| formula | case | theory | remark | result |
|---|---|---|---|---|
| a Si dangling bond (backed by two Si and one O) with added H near the interface of HfO2/nitrided SiO2 on Si(001) | 0.4 Å into the Si from interface 1, the upper (001) face of Si against SiO2 | HISS | one site in one model; a lower structure may be missing; the same calculation in HSE06 missed its lab check | passivation reaction energy (negative if exothermic) exchanging atoms with H2 molecules (Fermi level at mid-gap of Si) -1.44 eV |
| 5-layer stack of WS2 in AbA BcB CaC AbA BaB stacking | sites lettered from the bottom, anions in capitals | HSE06 on r2SCAN+rVV10 geometries | not checked against measurements | conduction band minimum relative to the vacuum above (at K) -3.948 eV; share of the conduction band minimum on layer 1 from the bottom 100 %; share of the conduction band minimum on layer 2 from the bottom 0.00 %; share of the conduction band minimum on layer 3 from the bottom 0.00 %; share of the conduction band minimum on layer 4 from the bottom 0.00 %; share of the conduction band minimum on layer 5 from the bottom 0.00 % |